Calculated properties

Calculations on Y2CdAg in Fm-3m with optB88-vdW yield a density of states N(E) averaged over approximately E$_{F}$ ± 0.4 eV of 0.995 states/eV per atom. Calculations on monoclinic AgPtCu$_{2}$ in P2/m, monoclinic (3/3 SL) with GGA-PBEsol yield a density of states N(E) averaged over approximately E$_{F}$ ± 0.4 eV of 0.355 states/eV per atom. Calculations on monoclinic Ti$_{2}$W$_{2}$C$_{3}$ in C2/m, monoclinic with r²SCAN yield a density of states N(E) averaged over approximately E$_{F}$ ± 0.4 eV of 0.330 states/eV per atom. Calculations on CdHgTe2 in P4/nmm (2 + 2 superlattice) with HSE06 yield a density of states N(E) averaged over approximately E$_{F}$ ± 0.4 eV of 0.430 states/eV per atom.